Computed values

Cu in place of one Ru atom in the top plane of the stepped Ru(10-15) surface by r2SCAN+rVV10 on rescaled rev-vdW-DF2 geometries (remark: the same calculation in rev-vdW-DF2 missed its lab check on pure metals) -> Cu-for-Ru substitution energy vs. solid copper and ruthenium -0.29 eV, segregation energy relative to the equivalent site 3.9 Å below the surface (negative if this site is favored) -1.12 eV
Si, Al_Si–Zn_Si pair, charge 0, spin 1/2, about Cs symmetry, nucleus: Zn with 3 Si at 2.32 to 2.39 Å and 1 Al at 2.88 Å, part of the defect, 2.39 Å from the atom with the most spin by PBEsol on HSE06 geometries (remark: the cell is far too small for this state; the isotropic part lacks core polarization) -> ⁶⁷Zn isotropic hyperfine interaction A_iso -3.81 MHz, ⁶⁷Zn anisotropic hyperfine constant b (A∥ = a + 2b) 5.33 MHz
β-Si3N4 (space group P63/m), C on N's site next to O on N's site, charge 0, Cs symmetry by RPBE at r2SCAN's lattice -> average C–Si bond length over 3 bonds to the defect C 1.741 Å, average O–Si bond length over 2 bonds to the defect O 1.766 Å
α-quartz SiO₂ (space group P3₂21, #154), Pb_Si, dopant-favourable growth limit, (Δμ_Pb, Δμ_Si) = (-1.69, -6.86) eV with respect to the elements by r2SCAN with HSE06 band edges + a polaron self-interaction correction (remark: not converged with the cell's size; not checked against measurements) -> formation energy at the VBM for charge state +1 1.57 eV
H-covered Si(001)-2×1, reaction GaCl3(g) + H* → GaCl2* + HCl(g) (exchange with a surface group; the two bonds swap partners) at a surface Ge atom next to Ge, 2.36 nm² cell by rev-vdW-DF2//r2SCAN+rVV10 (remark: not checked against measurements) -> adsorption energy prior to reaction, negative for binding -0.65 eV, E(separated products) − E(separated reactants) -0.07 eV, reaction energy ΔE, separated reactants → adsorbed products (before desorption) -0.38 eV, desorption energy of the gas-phase product 0.31 eV
gas-phase reaction Ge(NMe2)(OiPr)3 → Ge(OiPr)3 + NMe2 by a collision-limit estimate on ωB97M-V//PBE0-D3(BJ) (remark: not checked against measurements) -> log10 of an upper bound on the high-pressure rate constant in s⁻¹ at 200 °C -14.6, log10 of an upper bound on the high-pressure rate constant in s⁻¹ at 300 °C -8.4, log10 of an upper bound on the high-pressure rate constant in s⁻¹ at 400 °C -4.2
gas-phase reaction ZnMe(O2CH) → ZnHMe + CO2 by transition-state theory on ωB97M(2)//PBE0-D3(BJ) (remark: not checked against measurements) -> log10 of the HPL rate constant k∞ in s⁻¹ at 200 °C -2.9, log10 of the HPL rate constant k∞ in s⁻¹ at 300 °C 0.0, log10 of the HPL rate constant k∞ in s⁻¹ at 400 °C 2.1
a-InGaZnO₄ (6.9 OH/nm²), Zn atom (in HOZn; bonded to O, and to 3 O of the surface) of the adsorbed product of the step O-ZnEt* + H2O → O-Zn(OH)* + C2H6 (earlier: ZnEt2 binds at O-H and loses Et as C2H6), adsorbed at a surface density of 0.86 × 10¹⁴ per cm² by r2SCAN ΔSCF on r2SCAN+rVV10 geometries (remark: not checked against measurements; one small patch, and a learned potential made the glass; the surface is metastable, as it has a lower form; the product may have lower forms) -> core-level Zn 2p3/2 binding-energy shift (relative to Zn bonded to 2 C in gaseous ZnEt2) -1.59 eV, initial-state part of the Zn 2p3/2 shift (relative to Zn bonded to 2 C in gaseous ZnEt2) -1.00 eV, final-state (screening) part of the Zn 2p3/2 shift (relative to Zn bonded to 2 C in gaseous ZnEt2) -0.59 eV
CFCOH(ads) → CFCO(ads) + H(ads) on the Cu(111) surface by RPBE//rev-vdW-DF2 (remark: not checked against measurements) -> reaction energy with each species adsorbed separately 0.42 eV
clean a-HfO₂, ligand transfer O* + Hacac → O-H* + acac*, which hands acac to a top Hf atom (originally bonded to 5 O), cell area 1.19 nm² by RPBE//r2SCAN+rVV10 (remark: not checked against measurements; one patch of a glass that a learned potential made) -> pre-reaction adsorption energy, negative for a bound state -0.49 eV, energy of the product relative to the separated reactants -1.42 eV
the reaction C2* → 2 C* on Mo(110) by RPBE//rev-vdW-DF2 (remark: not checked against measurements) -> reaction energy with each species adsorbed separately 0.35 eV
single gas-phase pair of neutral Ca and Re atoms, lowest-lying state found, classical elastic scattering, repulsive part of the interaction, vs. relative kinetic energy by scalar-relativistic r2SCAN (remark: not checked against measurements) -> momentum transfer cross-section σmt at a collision energy of 100 eV 4.14 Å², momentum transfer cross-section σmt at a collision energy of 300 eV 2.63 Å², momentum transfer cross-section σmt at a collision energy of 1000 eV 1.47 Å², momentum transfer cross-section σmt at a collision energy of 3000 eV 0.771 Å²